We ran r²SCAN on LuAlF6 [R-3] and found that its ε_s is 5.

We ran r²SCAN on KHgSnF₆ [P1̄] and found that its ε_s is 8.